monoclinic Bi1 Ga1 S3 (space group P21/c); r²SCAN+rVV10; ΔHf: -0.60 eV/atom
cubic O1 Pt32 (space group Pm-3m), non-spin-polarized; r²SCAN; ΔHf: 0.10 eV/atom
orthorhombic molybdenum boron carbide (space group Cmcm); GGA-PBEsol; ΔHf: -0.34 eV/atom
orthorhombic dipotassium tritelluride (space group Pnma); r²SCAN+rVV10; ΔHf: -0.86 eV/atom
Li2Ba2Se3 (space group R-3m); r²SCAN+rVV10; ΔHf: -1.94 eV/atom
orthorhombic Co3 La4 O9 (space group Pnma); r²SCAN+U; ΔHf: -2.80 eV/atom
Y3As2Te (space group P-3m1); r²SCAN+rVV10; ΔHf: -1.81 eV/atom
orthorhombic N3 Na1 Si2 (space group Cmc21); r²SCAN+rVV10; ΔHf: -1.28 eV/atom